DFT results

At the DFT (PBEsol) level, Ta2AgO6 (P-1) (on the lattice of V2AgO6) (remark: doubtful: a missing or small moment may come from starting with too little spin, or none) shows a DOS near E_F (about ±0.2 eV) of 0.468 states/eV per atom. At the r2SCAN+rVV10 level, TiCl2 (Fmm2) (+1% biaxial strain in the (010) plane, other dimensions held) (remark: doubtful) shows a directionally averaged hole effective mass (harmonic mean) of 1.328 m0. At the DFT (PBEsol) level, Nb4Al (Fmmm) (-1.5% uniaxial strain along [001]) shows a V/N of 17.0 Å^3/atom. At the r2SCAN meta-GGA level, Pt7Hf4Ge6 (Im-3m) (under 2.5 GPa pressure) shows a V/N of 16.5 Å^3/atom. When unstrained Al2Sc (C15 (Cu2Mg type), Fd-3m) is measured, the band gap is 0 eV (a metal, no gap). At the AM05 level, C15 Al2Sc (in the UAl2 lattice) shows a theoretical band gap E_g of 0.00 eV. According to PET-OMat-S (machine-learned potential), Ni2Co3Mn (Amm2) has a ΔE_f of 0.02 eV per atom. According to PET-OMAD-S (machine-learned potential), HfTiGe (P4/nmm) (+3% biaxial strain in the (110) plane) has a ΔE vs. the undeformed cell of 26.05 meV per atom and an average in-plane stress (tensile positive) of 7.680 GPa. At the DFT (PBEsol) level, NbMnSr2O6 (Fm-3m) (initialized in the I4/mmm phase) (remark: doubtful) shows a ΔE_f of -2.78 eV per atom. According to PET-OMat-S (machine-learned potential), Nb3CrC2N2 (P3m1) has a stiffness matrix element C44 of 55.01 GPa, a ν (Hill average) of 0.327, a longitudinal sound speed in the polycrystalline material of 7.174 km/s, an aggregate shear-wave velocity V_S of 3.637 km/s and a Debye temperature derived from elastic moduli of 553.6 K. According to r2SCAN meta-GGA, δ-SnAu (P63/mmc) (under uniaxial strain of -1.5% in the [0001] direction) has a DOS near E_F (about ±0.2 eV) of 0.313 states/eV per atom and an average v_F of 12.10 10⁵ m/s. At the SevenNet-0+D3(BJ) (machine-learned potential) level, SnHfS3Se (Pm) shows a ΔE_f of -1.05 eV per atom. According to MS0, CuNi2Zr (I4/mmm) (in the ZrPd2Cu lattice) has a magnetization M of 0.00 μB per atom. According to HSE06 hybrid DFT, CuAl3W10Ti2 (Fmm2) (+4.5% equibiaxial strain in (001), other strain components zero) has a DOS near E_F (about ±0.4 eV) of 0.600 states/eV per atom, a ΔE vs. the undeformed cell of 101.8 meV per atom and an average in-plane stress (tensile positive) of 21.39 GPa. At the DFT (PBEsol) level, MgSmPd4In2 (R-3m) shows a V/N of 18.3 Å^3/atom. At the r2SCAN+rVV10 level, Al2Co3Pt3 (Pmmm) shows a theoretical band gap E_g of 0.00 eV. According to DFT (PBEsol), Ni3Co2Rh2Ir (Fmmm) has a DOS near E_F (about ±0.2 eV) of 1.361 states/eV per atom, a spin polarisation in the vicinity of the Fermi level of -28.63 % and a maximum atom-resolved spin moment of 1.543 μB.